Crystal  Symmetry  Case  Functional  Remark  Result
MoW3  Immm  -1% biaxial strain in the (010) plane  EAM (force field)  -  lowest zone-centre optic mode frequency (negative when imaginary) 141.7 cm⁻¹
TiTeHBr  #160  cell parameters taken from ZrTeHBr  rVV10  -  lowest zone-centre optic mode frequency (negative when imaginary) 88.94 cm⁻¹
VGeO4  I-4  -  DFT-r2SCAN  -  lowest zone-centre optic mode frequency (negative when imaginary) 134.6 cm⁻¹
Sn3SiGe4  #38  -  DFT-PBEsol  metallic, and in good metals electrons carry most of the heat; the lattice part leaves out scattering by electrons, so may be too high  lowest zone-centre optic mode frequency (negative when imaginary) 38.50 cm⁻¹; orientation-averaged phonon thermal conductivity at 300 K 14.83 W m⁻¹ K⁻¹; κ_l,avg (300 K, no isotope scattering) 15.79 W m⁻¹ K⁻¹
ReCrB2  #38  -  DFT-HSE06  -  lowest zone-centre optic mode frequency (negative when imaginary) 178.6 cm⁻¹
AgH4MoNSe4  #82  -  HSE06+D3  -  lowest zone-centre optic mode frequency (negative when imaginary) -162.2 cm⁻¹
BaSrPtI  P21/m  -  DFT-r2SCAN  -  lowest zone-centre optic mode frequency (negative when imaginary) 38.17 cm⁻¹
Al7NP6  #119  -  DFT-r2SCAN  -  lowest zone-centre optic mode frequency (negative when imaginary) 84.42 cm⁻¹
Ti3CO8  #1  -  HISS  -  lowest zone-centre optic mode frequency (negative when imaginary) 40.16 cm⁻¹
weberite Sr2Sb2O7  -  biaxially strained by -1.6% in the (001) plane  DFT-PBEsol  -  lowest zone-centre optic mode frequency (negative when imaginary) 53.00 cm⁻¹; direction-averaged optical dielectric constant 4.059; direction-averaged n(0) 2.015
TaSnSe2  #187  -  DFT-HSE06  -  lowest zone-centre optic mode frequency (negative when imaginary) 32.07 cm⁻¹
LiAlS2  #122  -  PET-OMAD-S (machine-learned potential)  -  lowest zone-centre optic mode frequency (negative when imaginary) 127.2 cm⁻¹
TaMo2S2Se4  #156  -  rVV10  -  lowest zone-centre optic mode frequency (negative when imaginary) 19.48 cm⁻¹
In3Ga2AsSb4  R3m  -2.25% uniaxial strain along [0001]  DFT-r2SCAN  -  lowest zone-centre optic mode frequency (negative when imaginary) 27.18 cm⁻¹
Li4HF3  #221  shear strain of +2.25% between the [110] and [001] directions  r2SCAN+D4  -  lowest zone-centre optic mode frequency (negative when imaginary) 245.7 cm⁻¹; direction-averaged optical dielectric constant 2.228; direction-averaged n(0) 1.493
LaCo2GeSi  I4mm  -  PET-OMat-S (machine-learned potential)  -  lowest zone-centre optic mode frequency (negative when imaginary) 134.8 cm⁻¹
KNaS  #194  -  MACE-MPA-0 (machine-learned potential)  -  lowest zone-centre optic mode frequency (negative when imaginary) 31.19 cm⁻¹
ZrRu2Zn  P4/mmm  -  BEEF-vdW  -  lowest zone-centre optic mode frequency (negative when imaginary) 84.65 cm⁻¹
BiSb3S4Te2  Cm  +1% uniaxial strain along [010]  r2SCAN+D3(BJ)  -  lowest zone-centre optic mode frequency (negative when imaginary) -29.80 cm⁻¹
SrRhGe2Si  #107  -  DFT-PBEsol  -  lowest zone-centre optic mode frequency (negative when imaginary) 122.5 cm⁻¹; phonon resistivity ρ_ph perpendicular to c at T = 300 K 26.01 μΩ cm; phonon-induced electrical resistivity in the c direction at 300 K 18.76 μΩ cm; electron-phonon coupling parameter 0.417; 300 K electron mean free path 8.248 nm
K2NiF4-type Ca2SiO4  -  biaxially strained by +2% in the (100) plane  PBE0  -  lowest zone-centre optic mode frequency (negative when imaginary) 186.8 cm⁻¹
GdNbO4  #141  cell parameters taken from GdVO4  DFT-HSE06  -  lowest zone-centre optic mode frequency (negative when imaginary) -75.40 cm⁻¹
ScRh2NiB  #123  biaxially strained by +3% in the (110) plane  DFT-r2SCAN  -  lowest zone-centre optic mode frequency (negative when imaginary) 84.54 cm⁻¹
VGe  #198  -  DFT-PBEsol  -  lowest zone-centre optic mode frequency (negative when imaginary) 123.0 cm⁻¹